Calculations on Sc- and Nb-codoped o-ZrO2 (Pca2₁), Sc at 3.12% and Nb at 3.12% of the cation sublattice (σ = 0, single SQS configuration, Zr30ScNbO64) with DFT (r2SCAN) (remark: not checked against measurements) yield a unit-cell parameter a of 5.281 Å, a lattice constant b of 5.064 Å and a c-axis lattice constant of 5.091 Å.

With hybrid DFT (HSE06), we obtain for hexagonal wurtzite Al0.75Sc0.25N having Zn on 18.8% of its cation sites and compensating vacancies on 6.25% of its N sites (σ = 0, single SQS configuration, Al27Sc12Zn9N45) (remark: not checked against measurements) a unit-cell parameter a of 3.276 Å and a c-axis lattice constant of 5.068 Å.

Calculations on wurtzite AlN with Gd on 33.3% of the cation sites ((0001) film at +1% biaxial strain, one quasi-random Al32Gd16N48 cell) with r²SCAN+rVV10 (remark: not checked against measurements) yield a unit-cell parameter a of 3.383 Å and a c-axis lattice constant of 5.184 Å.

Calculations on the perovskite phase of SrHfO3 (epitaxial (001) film, -2% in-plane biaxial strain, P21/m symmetry, axes apc ≤ bpc) with DFT (PBEsol) (remark: not checked against measurements) yield a cell parameter a of 3.990 Å, a lattice parameter b of 3.990 Å, a c lattice parameter of 4.133 Å, a volume per formula unit of 65.80 Å3, an average cation–anion–cation bond angle between linked octahedra of 155.5 degrees and a largest departure of a unit-cell angle from 90° of 0.2 degrees.

Calculations on Zr-doped SrTiO3 perovskite (1 Zr replacing Ti per 4 f.u.) ((001) thin film with in-plane lattice fixed to that of SrRuO3, P1 symmetry, pseudocubic notation with a ≤ b) with DFT (PBEsol) (remark: not checked against measurements; functionals give different space groups; for one orientation of the dopants) yield a cell parameter a of 3.900 Å, a lattice parameter b of 3.900 Å, a c lattice parameter of 4.014 Å, a volume per formula unit of 61.05 Å3 and an average cation–anion–cation bond angle between linked octahedra of 167.7 degrees.

With DFT (PBEsol), we obtain for Ge-doped rocksalt Al0.75Sc0.25N with Ge on 6.25% of cation sites and charge-compensating cation vacancies on 2.08% (σ = 0, single SQS configuration, Al32Sc12Ge3N48) (remark: not checked against measurements) a unit-cell parameter a of 4.180 Å.

Calculations on Rh3Se8 in R-3 with DFT (r2SCAN) yield a unit-cell parameter a referred to hexagonal axes of 8.567 Å and a c-axis length of the hexagonal unit cell of 10.302 Å.

With DFT (r2SCAN), we obtain for zinc blende AlN doped with 8.33% Nd on the cation sites (σ = 0, single SQS configuration, Al44Nd4N48) (remark: not checked against measurements) a unit-cell parameter a of 4.460 Å.